{"compound": "tetragonal CsRbGeBr3Cl", "space_group": "I4mm, #107", "method": "PET-MAD-S 1.6 (machine-learned potential)", "atomic volume [Å³/atom]": 37.2}
{"compound": "MnCo5", "space_group": "P-62m", "method": "HSE06 hybrid DFT", "remark": "doubtful: it relaxed to a cell whose proportions differ from the given one's by over 8%", "formation enthalpy [eV per atom]": -0.03}
{"compound": "tetragonal intermetallic SrHfIr2Al", "space_group": "I-4m2, #119", "method": "v2-sregTM", "D(E) averaged from about 0.2 eV below to about 0.2 eV above E_F [states/eV per atom]": 0.530}
{"compound": "monoclinic InGa2As2Sb", "space_group": "Cm, #8", "method": "DFT (PBEsol)", "formation enthalpy [eV per atom]": -0.15}
{"compound": "V5RhZn2", "space_group": "P-4m2", "method": "DFT (PBEsol)", "formation enthalpy [eV per atom]": -0.15}
{"compound": "monoclinic Ca5SeS3Te", "space_group": "Cm, #8", "method": "r2SCAN meta-GGA", "mass density [g/cm^3]": 3.264, "nearest-neighbor distance averaged over all atoms [Å]": 2.841, "a [Å]": 13.12, "unit-cell edge length b [Å]": 5.922, "c-axis lattice parameter [Å]": 9.295, "∠(a, c) of the conventional cell [deg]": 134.9}
{"compound": "ilmenite-type ZnGeO3", "space_group": "R-3", "method": "RS-DDH", "calculated smallest direct gap [eV]": 5.322}
{"compound": "monoclinic VWGe4 (vanadium tungsten germanide)", "space_group": "C2/m, #12", "method": "DFT (PBEsol)", "calculated band gap [eV]": 0.00}
{"compound": "Sn3AsO4F3", "space_group": "R3", "method": "r2SCAN meta-GGA", "remark": "doubtful: two programs disagree under PBEsol", "hole effective mass (harmonic mean over directions) [m₀]": 4.358}
{"compound": "quaternary Heusler CrFeCoGa", "space_group": "F-43m, #216", "method": "PBEsol+DMFT", "max. long-lived d moment (PM state) [Bohr magnetons]": 2.333, "maximum instantaneous local moment of a d shell [Bohr magnetons]": 2.743}
{"compound": "rhombohedral BiAlO3", "system": "(11-20) plane strained biaxially by +2.4%", "method": "DFT (PBEsol)", "remark": "without LO-TO splitting", "ω_max(Γ) [cm^-1]": 696}
{"compound": "trigonal Sc2S2Te", "space_group": "P-3m1, #164", "method": "HSE06 hybrid DFT", "calculated smallest direct gap [eV]": 2.099}
{"compound": "orthorhombic intermetallic Zr3Mo", "space_group": "Cmmm, #65", "system": "lattice parameters set to Ta3Mo values", "method": "r2SCAN meta-GGA", "nearest-neighbor distance averaged over all atoms [Å]": 2.791, "average Zr-site bond length (first coordination sphere) [Å]": 2.983}
{"compound": "La4AsPBr4", "space_group": "C2/m", "method": "r2SCAN+SOC", "D(E) averaged from about 0.4 eV below to about 0.4 eV above E_F [states/eV per atom]": 0.327}
{"compound": "hexagonal WV2B6 (tungsten vanadium boride)", "space_group": "P6/mmm, #191", "method": "PET-OMAD-S (machine-learned potential)", "lowest zone-center optical phonon frequency (negative if imaginary) [cm^-1]": 161.0}
{"compound": "Rh10SnPb", "space_group": "C2/m", "method": "r2SCAN meta-GGA", "shortest Rh nearest-neighbour distance [Å]": 2.643, "longest Rh bond length in the first coordination shell [Å]": 2.833}